Simulation summary

a free-standing (011) film of 8 cation layers cut from polar orthorhombic (Pca21) Hf0.5Zr0.5O2, polar axis c, Hf and Zr in alternate planes, with 1 H2O taken up on each face per 37 Å² cell | r2SCAN+rVV10 (remark: not checked against measurements; the bare film is only metastable; it may have no barrier to the lower form; sensitive to the arrangement of H; only metastable) | change in ionisation energy from the bare film (from the bulk band edge, mean of both faces) 0.70 eV
slab model of the orthorhombic Pbcn HfO2 (111) surface (free-standing, 5 cation layers), indices for (a, b, c) = (4.9, 5.7, 5.2) Å, substitutional NH on O sites, 2 per 48 Å² on each side | r2SCAN+rVV10 (remark: not checked against measurements; the bare film is only metastable; it may have no barrier to the lower form; sensitive to the arrangement of H; only metastable) | change in ionisation energy from the bare film (from the bulk band edge, mean of both faces) -0.94 eV